crystal; symmetry; case; theory; theoretical tensile strength [GPa]; critical tensile strain ε_c at peak stress [%]
CuGa2AsS2; No. 119; along: 0 0 1; DFT-r2SCAN; 19.4; 32